When Ga2AlAs3 in Imm2 (-1% (001) biaxial strain) is calculated with PET-OMAD-S+D3(BJ) (machine-learned potential), the mean atomic volume is 21.9 Å³ per atom.

We ran PET-OMat-S (machine-learned potential) on ScInO3 in P63/mmc (under 6 GPa) and found that its mean atomic volume is 12.8 Å³ per atom.

When BAlN2 in P-4m2 is calculated with DFT-PBEsol, the mean atomic volume is 8.1 Å³ per atom.

We ran DFT-PBE on GeCr2O4 in Fd-3m (remark: not the ground state) and found that its mean atomic volume is 11.7 Å³ per atom.

We ran MACE-MPA-0 (machine-learned potential) on Na2SiBrI5 in I4mm and found that its mean atomic volume is 40.5 Å³ per atom.

When In7P in P-6m2 is calculated with DFT-PBEsol, the mean atomic volume is 24.0 Å³ per atom.

When VPt2Se4Te2 in C2/m (-1.6% axial strain in the [010] direction) is calculated with PBE+D3(BJ), the mean atomic volume is 21.5 Å³ per atom.

When Ga5AlN5P in Cm is calculated with PET-OMat-S (machine-learned potential), the mean atomic volume is 12.9 Å³ per atom.